DFT results

Crystal	Space group	System	Theory	Result	measured
intermetallic LaAuGa	Pnma	-	r2SCAN	volume 23.3 Å³/atom	-
SrAlTaO5	C2/c	-	HSE06	formation energy -3.05 eV/atom	-
cesium silver chloride (Cs2AgCl4)	Cmmm	-	HSE06 with spin-orbit coupling	calculated band gap 0.45 eV	-
thallium mercury chloride (TlHg5Cl11)	C2/m	-	PBE	magnetic moment 0.00 μB/atom	-
AuSbTe	P-3m1	-	r²SCAN+rVV10	calculated band gap 0.00 eV	-
RbTa(BO3)2	R-3m	-	r2SCAN	shear modulus 42 GPa; Young's modulus 105 GPa	-
strontium zinc oxide (SrZnO2)	Pnma	-	DD-r²SCANH with spin-orbit coupling	excess of the least direct gap over the band gap by DD-r2SCANH 0.00 eV	-
lanthanum gold antimonide (LaAu2Sb)	P63/mmc	-	r2SCAN	magnetic moment 0.00 μB/atom	-
Sr2Pd8Al9	R-3m	-	PBE	density 6.38 g/cm³; cohesive energy 4.04 eV/atom; states at Fermi level 0.45 per eV per atom	-
orthorhombic ZnSnN2	Pna21	-	r2SCAN	magnetic moment 0.00 μB/atom	-
KNa(BF4)2	R32	-	HSE06	volume 13.9 Å³/atom	-
yttrium magnesium beryllium silicide (Y3Mg3BeSi2)	P-62m	-	r2SCAN	volume 21.1 Å³/atom	-
Mn2TiSi	Fm-3m	-	r2SCAN	largest atomic moment 1.33 μB; magnetisation 0.49 T; size of the spin polarisation at Fermi level 100 %	-
rubidium thallium strontium fluoride (RbTlSr2F6)	Fm-3m	-	r²SCAN0	calculated least direct gap 7.82 eV; density 4.62 g/cm³; energy above competing phases 117 meV/atom	-
copper silicide (Cu3Si)	I4/mmm	-	r2SCAN	density 7.83 g/cm³; energy above competing phases 33 meV/atom; cohesive energy 4.13 eV/atom; states at Fermi level 0.23 per eV per atom	-
lithium bismuth fluoride (Li3BiF6)	Cc	-	r2SCAN	volume 10.3 Å³/atom	-
Li2V2O5(SO4)	Cm	no spin	r²SCAN+U	calculated band gap 1.97 eV	-
cadmium indium sulfide (CdIn2S4)	I-4	-	r²SCAN+rVV10	density 4.38 g/cm³; energy above competing phases 59 meV/atom; cohesive energy 3.46 eV/atom	CdIn2S4 (spinel, Fd-3m): density 4.934 g/cm³ (calculated from X-ray cell)
CoSe	F-43m	-	r²SCAN+rVV10	density 5.54 g/cm³; energy above competing phases 31 meV/atom; cohesive energy 4.12 eV/atom	CoSe (P63/mmc): cohesive energy 721 kJ/mol (heats of formation); CoSe (phase not stated): density 7.65 g/cm³ (hexagonal)
intermetallic MnNi2Al3	P-3m1	-	r2SCAN	magnetic moment 0.00 μB/atom	-
SiAs2	P3m1	-	r²SCAN+rVV10	magnetic moment 0.00 μB/atom	-
intermetallic Zr3Pd3Bi4	I-43d	-	HSE06	calculated band gap 0.77 eV	-
strontium hafnium oxide (SrHfO3)	Imma	-	r2SCAN	formation energy -3.65 eV/atom	SrHfO3 (Pnma): formation enthalpy -426.26 kcal/mol (298 K)
lutetium ruthenium phosphide (LuRu2P2)	I4/mmm	-	r2SCAN	density 9.64 g/cm³; energy above competing phases -11 meV/atom; cohesive energy 5.82 eV/atom; states at Fermi level 0.35 per eV per atom	-